DFT results

Within r²SCAN, As2O5 (arsenic(V) oxide) (space group Pnna) is found to have a calculated band gap of 2.52 eV.